Simulation summary

Within hybrid DFT (HSE06), the (10-10) facet of HfSc<sub>2</sub>Mg (R-3m) (5.5 Å slab) is found to have an electronic DOS in a window of about ±0.2 eV centered on the Fermi energy of 0.913 states/eV per atom. Within DFT (r2SCAN), the (110) facet of GaYb (Pm-3m) (5.0 Å slab) (remark: doubtful: two programs disagree under PBEsol) is found to have an electronic DOS in a window of about ±0.2 eV centered on the Fermi energy of 0.694 states/eV per atom. Within DFT (PBEsol), the (10-11) facet of Sn<sub>4</sub>Pt<sub>2</sub>Rh (R-3m) (7.2 Å slab) is found to have an electronic DOS in a window of about ±0.2 eV centered on the Fermi energy of 0.483 states/eV per atom. BiPdYb (F-43m) was studied in hybrid DFT (HSE06), where its electronic DOS in a window of about ±0.2 eV centered on the Fermi energy equals 0.691 states/eV per atom and its average band velocity magnitude at E<sub>F</sub> equals 4.785 10⁵ m/s. The (110) facet of CuNi<sub>2</sub>Co (P4/mmm) (7.0 Å slab) was studied in DFT-LDA, where its electronic DOS in a window of about ±0.2 eV centered on the Fermi energy equals 1.139 states/eV per atom, its DOS spin polarization near E<sub>F</sub> equals -62.96 % and its largest atomic spin magnetic moment equals 1.802 Bohr magnetons. The (010) facet of AuPd<sub>2</sub>Ca<sub>3</sub> (Cmmm) (7.4 Å slab) was studied in DFT (PBEsol), where its electronic DOS in a window of about ±0.2 eV centered on the Fermi energy equals 0.418 states/eV per atom. Within MS1, the (100) surface of FePt4Pd4 (I4/mmm) (8.2 Å film) is found to have an electronic DOS in a window of about ±0.2 eV centered on the Fermi energy of 1.187 states/eV per atom, a DOS spin polarization near E<sub>F</sub> of -9.84 % and a largest atomic spin magnetic moment of 3.500 Bohr magnetons. The (10-11) surface of V2WMo2 (R-3m) (7.2 Å film) was studied in DFT (PBEsol), where its electronic DOS in a window of about ±0.2 eV centered on the Fermi energy equals 1.129 states/eV per atom.